formula & space group & method & volume [Å³/atom] \\
\hline
(SO$_{2}$)(SOF$_{2}$) & #1 & r2SCAN+D4 & 17.2 \\
Ti$_{3}$Fe$_{5}$Co$_{4}$Al$_{4}$ & #215 & DFT (r2SCAN) & 11.8 \\
rubidium lead iodide & #63 & r2SCAN+rVV10 & 42.9 \\
CsCu$_{3}$Cd$_{2}$S$_{4}$ & #119 & hybrid DFT (HSE06) & 22.0 \\
LaCCl & #12 & r2SCAN+rVV10 & 23.1 \\
IrOF$_{3}$ & #9 & DFT (r2SCAN) & 12.1 \\
PbSe$_{2}$F$_{10}$ & #115 & DFT (r2SCAN) & 15.8 \\
Cd(OH)2·4H2O & C2 & r2SCAN+rVV10 & 8.0 \\
Mn$_{2}$F$_{5}$ & #12 & r2SCAN+U & 14.8 \\
Li$_{3}$HoBr$_{6}$ & #12 & r2SCAN+rVV10 & 25.3 \\
Hf$_{7}$O$_{8}$N$_{4}$ & #1 & DFT-PBE & 12.2 \\
LiLa$_{2}$AsO$_{6}$ & #12 & DFT (r2SCAN) & 11.4 \\
Tl2InGaTe4 & I-42m & hybrid DFT (HSE06) & 32.9 \\
V$_{9}$Ir$_{3}$Si$_{4}$ & #115 & DFT (r2SCAN) & 12.9 \\
La$_{4}$Eu$_{3}$Rh$_{4}$Te$_{5}$ & #166 & DFT-PBE & 29.9 \\
NaAlTe$_{2}$ & #122 & hybrid DFT (HSE06) & 34.0 \\